Within PET-OMat-S (machine-learned potential), trigonal In2AlNP2 (P3m1) (remark: without LO-TO splitting) is found to have a highest-frequency Γ mode without LO–TO splitting of 482 cm⁻¹. tetragonal TiVO4 (P-42_1m) was studied in SevenNet-0 (machine-learned potential) (remark: without LO-TO splitting), where its highest-frequency Γ mode without LO–TO splitting equals 702 cm⁻¹.